Computed values

theta-Al<sub>2</sub>Cu (I4/mcm) (spin-orbit: if heavy) was studied in r²SCAN, where its electrical resistivity of a square nanowire 8 nm wide at 300 K (r2SCAN, with any SOC correction) equals 13.6 uOhm cm.
Mg<sub>4</sub>NSc<sub>2</sub> (P-3m1) (spin-orbit: if heavy) was studied in r²SCAN, where its electrical resistivity of a square nanowire 8 nm wide at 300 K (r2SCAN, with any SOC correction) equals 21.5 uOhm cm and its density × phonon-limited electrical resistivity at 300 K equals 35.6 μΩ cm g/cm³.
Within r²SCAN, WC-type MoP (spin-orbit: if heavy) is found to have an electrical resistivity of a square nanowire 8 nm wide at 300 K (r2SCAN, with any SOC correction) of 17.2 uOhm cm.
Within r²SCAN, InMoS2 (R-3m) (spin-orbit: if heavy) is found to have an electrical resistivity of a square nanowire 8 nm wide at 300 K (r2SCAN, with any SOC correction) of 57.5 uOhm cm.
AsSeSi<sub>2</sub>Zr<sub>2</sub> (P4mm) (spin-orbit: if heavy) was studied in r²SCAN, where its electrical resistivity of a square nanowire 8 nm wide at 300 K (r2SCAN, with any SOC correction) equals 47.9 uOhm cm.
Al<sub>6</sub>TiZn (P4/mmm) (spin-orbit: if heavy) was studied in r²SCAN, where its electrical resistivity of a square nanowire 8 nm wide at 300 K (r2SCAN, with any SOC correction) equals 25.2 uOhm cm.
Within r²SCAN, B<sub>4</sub>CoMg (Cmmm) (spin-orbit: if heavy) is found to have an electrical resistivity of a square nanowire 8 nm wide at 300 K (r2SCAN, with any SOC correction) of 28.1 uOhm cm.
ScZr2B2N2 (R-3m) (spin-orbit: if heavy) was studied in r²SCAN, where its electrical resistivity of a square nanowire 8 nm wide at 300 K (r2SCAN, with any SOC correction) equals 29.5 uOhm cm.
Within r²SCAN, SiZr<sub>2</sub> (I4/mcm) (spin-orbit: if heavy) is found to have an electrical resistivity of a square nanowire 8 nm wide at 300 K (r2SCAN, with any SOC correction) of 19.7 uOhm cm.
Within r²SCAN, LiSc5Zr3N9 (Imm2) (spin-orbit: if heavy) is found to have an electrical resistivity of a square nanowire 8 nm wide at 300 K (r2SCAN, with any SOC correction) of 34.1 uOhm cm.
Within r²SCAN, Mo2SiP (P-6m2) (spin-orbit: if heavy) is found to have an electrical resistivity of a square nanowire 8 nm wide at 300 K (r2SCAN, with any SOC correction) of 28.2 uOhm cm.
Within r²SCAN, BNi<sub>2</sub> (Fm-3m) (spin-orbit: if heavy) is found to have an electrical resistivity of a square nanowire 8 nm wide at 300 K (r2SCAN, with any SOC correction) of 20.4 uOhm cm.